Computed values

compound & case & theory & remark & result \\
\hline
amorphous SnO2 & - & r²SCAN & a learned potential made the glass; not checked against measurements & average length of Sn-O bonds 2.082 Å; average coordination number around Sn atoms 5.79; average coordination number around O atoms 2.90 \\
solid Sn(NO3)4 & molecular crystal, space group P21/c, 4 formula units per primitive cell & rev-vdW-DF2 & - & ⟨Sn–O⟩ 2.204 Å; shortest intermolecular O···N distance 2.87 Å; shortest O···O contact between neighboring molecules 2.89 Å; shortest N···N contact between neighboring molecules 3.75 Å; shortest intermolecular Sn···O distance 3.96 Å \\
solid Sn(OCH2tBu)2 & molecules joined by long bonds, space group P1, 2 formula units per primitive cell & rev-vdW-DF2 & - & ⟨Sn–O⟩ 2.165 Å; shortest H···H contact between neighboring molecules 2.02 Å; shortest O···O contact between neighboring molecules 2.76 Å; shortest intermolecular O···H distance 2.59 Å; shortest intermolecular Sn···O distance 2.38 Å \\
solid Sn(C9H18NO)(hmds) (C9H18NO has SMILES CC(C)(C)N=C([O-])C(C)(C)C) & molecular crystal, SG P21/c, 4 f.u./primitive cell & rev-vdW-DF2 & - & ⟨Sn–O⟩ 2.227 Å; ⟨Sn–N⟩ 2.234 Å; shortest H···H contact between neighboring molecules 2.10 Å; shortest intermolecular C···H distance 2.81 Å; shortest intermolecular Si···H distance 3.40 Å; shortest intermolecular Sn···O distance 3.02 Å \\